First-principles data

rock-salt TiN (Fm-3m) by GFN1-xTB (tight binding) => shear modulus (Hill average) 101.3 GPa, Young's modulus (Hill average) 265.7 GPa, elastic constant C11 369.2 GPa, elastic constant C12 167.2 GPa, elastic constant C44 101.5 GPa; vs measured: shear modulus 192 GPa (cubic), Young's modulus 440 GPa, C11 631 GPa (cubic), C12 165 GPa (cubic), C44 170 GPa (cubic)
Ga₂AlSb₃ (I4̄m2, No. 119) by SevenNet-l3i5 (machine-learned potential) => shear modulus (Hill average) 17.07 GPa, Young's modulus (Hill average) 43.38 GPa, elastic constant C11 56.69 GPa, elastic constant C12 14.61 GPa, elastic constant C13 23.21 GPa, elastic constant C33 48.22 GPa
ScAlN₂ (P4/mmm, No. 123), under 6 GPa pressure by PBE => shear modulus (Hill average) 180.1 GPa, Young's modulus (Hill average) 431.3 GPa, elastic constant C11 499.2 GPa, elastic constant C12 76.42 GPa, elastic constant C13 141.3 GPa
Hf₆TaB₇ (C2/m, No. 12) by PET-OMat-S (machine-learned potential) => shear modulus (Hill average) 79.35 GPa, Young's modulus (Hill average) 205.8 GPa